formula, system, method, remark, "core-level Ru 3d5/2 binding energy (from the Fermi level, calibrated to one measured line) [eV]", core-level Ru 3d5/2 binding-energy shift (relative to the substrate's own line) [eV]
clean (0001) surface of ruthenium, "surface Ru atom (bonded to 9 Ru, and to C and Ni of the adsorbate; 0.1 Å above the adsorbate-free surface's top heavy atom; one of 2 alike) beside the adsorbed product of the step Ni(CO)4 → Ni(CO)3* + CO*, coverage 0.99 per nm²", PBEsol ΔSCF on r2SCAN+rVV10 geometries, "its lab check passed, but had no case like this; the product may have lower forms", 279.90, -0.10